First-principles data

Mg2In3Sn4 [C2/m] | r²SCAN | nearest neighbours (Mg–Sn): 2.89 Å | nearest neighbours (In–Sn): 3.09 Å
C13H9CdNO4 [C2/c] | r2SCAN+rVV10 | nearest neighbours (H–C): 1.08 Å | nearest neighbours (C–O): 1.26 Å | nearest neighbours (N–C): 1.34 Å | nearest neighbours (C–C): 1.38 Å | nearest neighbours (N–Cd): 2.29 Å
Fe7Nb(PO4)12 [P1] | r2SCAN+U | nearest neighbours (P–O): 1.51 Å | nearest neighbours (Fe–O): 1.93 Å | nearest neighbours (Nb–O): 1.94 Å
CuPtO4 [I41md] | r²SCAN | nearest neighbours (Cu–O): 1.92 Å | nearest neighbours (Pt–O): 1.94 Å